First-principles data

Q: What does r2SCAN+rVV10 give for Ti–Nb–Si–O glass (13.7 at.% Ti, 9.2 at.% Nb, 8.9 at.% Si and 68.2 at.% O) (remark: a learned potential made the glass)?
A: The isochoric specific heat capacity from harmonic phonons at 100 K is 0.229 J/g·K, the isochoric specific heat capacity from harmonic phonons at 150 K is 0.358 J/g·K, the isochoric specific heat capacity from harmonic phonons at 200 K is 0.461 J/g·K, the isochoric specific heat capacity from harmonic phonons at 250 K is 0.542 J/g·K, the isochoric specific heat capacity from harmonic phonons at 300 K is 0.604 J/g·K and the isochoric specific heat capacity from harmonic phonons at 400 K is 0.691 J/g·K.

Q: What does r2SCAN+rVV10 give for InGeSbTe glass (atomic ratio In:Ge:Sb:Te = 15:23:24:38) (remark: a learned potential made the glass)?
A: The isochoric specific heat capacity from harmonic phonons at 500 K is 0.221 J/g·K and the isochoric specific heat capacity from harmonic phonons at 600 K is 0.222 J/g·K.